Computed values

## *CH₃NH₂ → *CH₃ + *NH₂ on the Al-terminated (100) facet of RuAl
r²SCAN+rVV10//rev-vdW-DF2 results
remark: the same calculation in rev-vdW-DF2 missed its lab check; the program warned about an electronic state
reaction barrier measured from the adsorbed reactant: 1.93 eV

## reaction Mo((CH3)3CN)2(N(CH3)2)2* → Mo((CH3)3CN)(N(CH3)2)2* + (CH3)3CN* on Mo(110) precovered with 1.1 (CH3)3CN per nm², slab area 1.75 × 10⁻¹⁴ cm² per cell
RPBE//rev-vdW-DF2 results
remark: an adsorbed state may be short-lived; only an estimate, as no saddle converged; the reactant is unbound in this method, so this means little
reaction barrier measured from the adsorbed reactant: 0.60 eV

## formation of BH* and hfac* from BHOC(CF₃)(CHC(CF₃)(O))* on the (0001) facet of Ru, hfac: hexafluoroacetylacetonate
optB88-vdW//rev-vdW-DF2 results
remark: the same calculation in rev-vdW-DF2 missed its lab check
reaction barrier measured from the adsorbed reactant: 1.13 eV

## reaction Rh(cod)* → Rh(cyclo[CH2CH2CHCHCH2CHCHCH])* + H* on Rh(111), cod: 1,5-cyclooctadiene
optB88-vdW//rev-vdW-DF2 results
remark: the same calculation in rev-vdW-DF2 missed its lab check
reaction barrier measured from the adsorbed reactant: 1.06 eV

## *TaF₄ → *TaF₃ + *F on TaSi₂(10-12) (Si-terminated)
RPBE//rev-vdW-DF2 results
remark: the barrier may be far too high, as the path may not begin at the reactant's lowest pose
reaction barrier measured from the adsorbed reactant: 0.94 eV

## CHCHC(ads) → CCHC(ads) + H(ads) on TiSi(210) (Si termination, b < c < a setting)
rev-vdW-DF2 results
remark: this method missed its lab check
reaction barrier measured from the adsorbed reactant: 1.13 eV

## bond scission of adsorbed CH₃NCHO that gives CH₃NCO* and H* on copper (111)
RPBE//rev-vdW-DF2 results
reaction barrier measured from the adsorbed reactant: 1.40 eV

## CCHCHCHCHC* → CCHCHCHCC* + H* on Ir(111) already carrying 5.8 × 10¹⁴ O adatoms/cm², slab area 1.03 × 10⁻¹⁴ cm² per cell
RPBE//rev-vdW-DF2 results
remark: the barrier may be too high, as the path starts above the reactants' lowest state
reaction barrier measured from the adsorbed reactant: 1.97 eV
activation energy of the reverse reaction from the separately adsorbed products: 1.38 eV
ETS(covered) − ETS(clean), both relative to the gas phase: 1.44 eV

## splitting of surface-bound SiCl into adsorbed chlorine and silicon atoms on W(110)
rev-vdW-DF2 results
remark: this method missed its lab check; the saddle is mainly another motion than the bond's breaking
reaction barrier measured from the adsorbed reactant: 0.40 eV

## SiH₂F* dissociation to SiH₂* + F* on Ni-terminated δ-Ni₂Si(100) (cell axes ordered b < a < c)
optB88-vdW//rev-vdW-DF2 results
remark: the same calculation in rev-vdW-DF2 missed its lab check
reaction barrier measured from the adsorbed reactant: 1.18 eV

## elementary step HCl* → Cl* + H* over the silicon-terminated (112) facet of tetragonal MoSi₂ with oxygen preadsorbed at 14.5 atoms nm⁻², slab area 1.24 × 10⁻¹⁴ cm² per cell
rev-vdW-DF2 results
remark: this method missed its lab check on clean surfaces' barriers; the surface itself rearranges; the layer has a lower arrangement that the search missed; the layer rearranges into a higher form than its reference, and a lower one may exist; may include a further rebuilding of the surface
reaction barrier measured from the adsorbed reactant: 0.62 eV

## reaction Ti(N(CH3)2)(NH2)* → Ti(N(CH3)2)(NH)* + H* on N/Ti-terminated TiN(100)
r²SCAN+rVV10//rev-vdW-DF2 results
remark: the same calculation in rev-vdW-DF2 missed its lab check; the barrier may be too low, as DFT didn't follow the whole path
reaction barrier measured from the adsorbed reactant: 0.86 eV

## reaction cyclo[CCCHCHCH]* → CHCHCHCC* on Al-terminated θ-CuAl2(001)
r²SCAN+rVV10//rev-vdW-DF2 results
remark: the same calculation in rev-vdW-DF2 missed its lab check; the surface itself rearranges
reaction barrier measured from the adsorbed reactant: 1.75 eV

## the reaction RuCl2(CO)* → RuCl(CO)* + Cl* on Ru/Si-terminated CsCl-type RuSi(110)
r²SCAN+rVV10//rev-vdW-DF2 results
remark: the same calculation in rev-vdW-DF2 missed its lab check; the saddle has no imaginary mode on a rigid slab
reaction barrier measured from the adsorbed reactant: 0.25 eV

## *Mo(NH₃)Cl₄ → *Mo(HCl)(NH₂)Cl₃ on β-Mo₂N(001) (Mo/N termination)
optB88-vdW//rev-vdW-DF2 results
remark: the same calculation in rev-vdW-DF2 missed its lab check
reaction barrier measured from the adsorbed reactant: 1.42 eV

## the reaction CH3CH2CH3* → CH3CH2CH2* + H* on Al/Ir-terminated IrAl(110)
r²SCAN+rVV10//rev-vdW-DF2 results
remark: the same calculation in rev-vdW-DF2 missed its lab check
reaction barrier measured from the adsorbed reactant: 0.60 eV
apparent activation barrier, referenced to the gas-phase reactant: 0.16 eV

## Al(CH₃)Cl(a) → Al(CH₃)(a) + Cl(a) on CoAl(110)-Al/Co
optB88-vdW//rev-vdW-DF2 results
remark: the same calculation in rev-vdW-DF2 missed its lab check
reaction barrier measured from the adsorbed reactant: 0.12 eV

## *SiClCH₃ → *CH₃ + *SiCl on the Si-terminated (110) facet of Mo₃Si
optB88-vdW//rev-vdW-DF2 results
remark: the same calculation in rev-vdW-DF2 missed its lab check
reaction barrier measured from the adsorbed reactant: 1.28 eV

## the reaction CH3CCHC(CH3)O* → CH3CCHC(CH2)O* + H* on Co/Si-terminated CoSi(100)
rev-vdW-DF2 results
remark: this method missed its lab check
reaction barrier measured from the adsorbed reactant: 0.53 eV

## bond scission in adsorbed C₂H₄ to give 2 CH₂* on the Al/Ni-terminated surface of NiAl(110)
optB88-vdW//rev-vdW-DF2 results
remark: the same calculation in rev-vdW-DF2 missed its lab check
reaction barrier measured from the adsorbed reactant: 1.33 eV
apparent activation barrier, referenced to the gas-phase reactant: 0.89 eV

## scission of CH₃N* into CH₃* and N* on Si-terminated MnP-type RhSi(011) (cell axes ordered b < a < c)
rev-vdW-DF2 results
remark: this method missed its lab check
reaction barrier measured from the adsorbed reactant: 2.11 eV

## reaction Ni(iPr-amd)2* → Ni(CH3CH(CH3)NC(CH2)NCH(CH3)CH3)(iPr-amd)* + H* on Si-terminated NiSi2(111), iPr-amd: N,N'-diisopropylacetamidinate
RPBE//rev-vdW-DF2 results
reaction barrier measured from the adsorbed reactant: 2.11 eV
apparent activation barrier, referenced to the gas-phase reactant: 2.01 eV

## SiH₂Cl₂(a) → SiHCl₂(a) + H(a) on Ti₅Si₃(0001)-Si/Ti
r²SCAN+rVV10//rev-vdW-DF2 results
remark: the same calculation in rev-vdW-DF2 missed its lab check; run without spin, with rev-vdW-DF2's change with spin added; the program warned about an electronic state; the saddle has no imaginary mode on a rigid slab; it probably has a faster way to split
reaction barrier measured from the adsorbed reactant: 0.44 eV

## CH₃NH(a) → CH₂NH(a) + H(a) on RhAl(110)-Al/Rh
RPBE//rev-vdW-DF2 results
reaction barrier measured from the adsorbed reactant: 0.93 eV

## the reaction CHOH* → CH* + OH* on Si-terminated C54-TiSi2(111)
optB88-vdW//rev-vdW-DF2 results
remark: the same calculation in rev-vdW-DF2 missed its lab check
reaction barrier measured from the adsorbed reactant: 0.31 eV

## Al(N(CH₃)₂)Br₂(ad) dissociation to Al(N(CH₃)₂)Br(ad) + Br(ad) over Al₃Ti(110) (Al termination)
r²SCAN+rVV10//rev-vdW-DF2 results
remark: the same calculation in rev-vdW-DF2 missed its lab check
reaction barrier measured from the adsorbed reactant: 0.18 eV
apparent activation barrier, referenced to the gas-phase reactant: -2.50 eV

## CH₃CH(CH₃)OH_ad → CH₃CH(CH₃)O_ad + H_ad on Al-terminated γ-TiAl (110)
optB88-vdW//rev-vdW-DF2 results
remark: the same calculation in rev-vdW-DF2 missed its lab check
reaction barrier measured from the adsorbed reactant: 0.38 eV
apparent activation barrier, referenced to the gas-phase reactant: -0.53 eV